{"formula": "PaRb2F7", "sg": "C2/c, No. 15", "case": "(20-1) surface, terminated by half a layer of F over half a layer of F and F, from the bulk band edges", "xc": "r²SCAN", "CBM depth below vacuum [eV]": 4.45}
{"formula": "ordered MgTe0.5Se0.5", "sg": "Cm, No. 8", "case": "(11-3) surface, terminated by Mg2TeSe over Mg2TeSe, from the bulk band edges", "xc": "r²SCAN+rVV10", "CBM depth below vacuum [eV]": 3.28}
{"formula": "BeCdTe2", "sg": "Pmc21, No. 26", "case": "(110) surface, terminated by CdBeTe over Te, from the bulk band edges", "xc": "HSE", "CBM depth below vacuum [eV]": 3.12}
{"formula": "NiMoO4", "sg": "Cmcm", "case": "(011) surface, ending in 3 O over O, from the bulk band edges", "xc": "r²SCAN+U", "CBM depth below vacuum [eV]": 4.53}
{"formula": "Ca3MgSi2O8", "sg": "P21/c", "case": "(001) surface, ending in O (out of CaO2) over CaO (out of CaO2), Si, SiO2, Ca, CaO3, O, Mg, Mg, O, CaO3, Ca, SiO2, Si, CaO2, CaO2 and Si, from the bulk band edges", "xc": "HSE", "CBM depth below vacuum [eV]": 0.18}
{"formula": "farringtonite magnesium phosphate", "case": "(011) surface, terminated by O over Mg, O, P and O, from the bulk band edges", "xc": "HSE", "CBM depth below vacuum [eV]": 2.02}
{"formula": "half-Heusler BiNiSc", "case": "(111) surface, terminated by Bi over Ni, from the bulk band edges", "xc": "HSE", "CBM depth below vacuum [eV]": 4.37}
{"formula": "SrB4S7", "sg": "Pmn21, No. 31", "case": "(100) surface, terminated by BS2 over S, from the bulk band edges", "xc": "r²SCAN", "CBM depth below vacuum [eV]": 3.00}
{"formula": "AgY3O6", "sg": "P-1, No. 2", "case": "(1-10) surface, terminated by O over O and O, from the bulk band edges", "xc": "r²SCAN", "CBM depth below vacuum [eV]": 5.02}
{"formula": "SnSCNF", "sg": "Pnma, No. 62", "case": "(010) surface, terminated by SnSCNF over SnSCNF, from the bulk band edges", "xc": "HSE", "CBM depth below vacuum [eV]": 2.44}
{"formula": "RuNiSrO6", "sg": "C2, No. 5", "case": "(11-1) surface, terminated by 1.5 O (out of 2 O) over Ru, from the bulk band edges", "xc": "HSE", "CBM depth below vacuum [eV]": 5.21}
{"formula": "Lu2BaO4", "sg": "Pnma, No. 62", "case": "(100) surface, terminated by half a layer of Ba over O, from the bulk band edges", "xc": "HSE", "CBM depth below vacuum [eV]": -0.91}
{"formula": "Sn3PbTe4", "sg": "Cmmm, No. 65", "case": "(110) surface, terminated by half a layer of PbSn over 2 Te, from the bulk band edges", "xc": "r²SCAN+rVV10", "CBM depth below vacuum [eV]": 3.46}
{"formula": "BeGeAsP", "sg": "Cc, No. 9", "case": "(110) surface, terminated by half a layer of As over Be, from the bulk band edges", "xc": "HSE", "CBM depth below vacuum [eV]": 3.71}
{"formula": "ordered Ga0.5Al1.5O3", "sg": "R-3, No. 148", "case": "(10-14) surface, terminated by 4 O over GaAl3, from the bulk band edges", "xc": "HSE", "CBM depth below vacuum [eV]": 1.10}
{"formula": "ordered Sn0.125Ge0.875Te", "sg": "R3m, No. 160", "case": "(01-15) surface, terminated by 4 Ge over 4 Te, from the bulk band edges", "xc": "r²SCAN+rVV10", "CBM depth below vacuum [eV]": 4.02}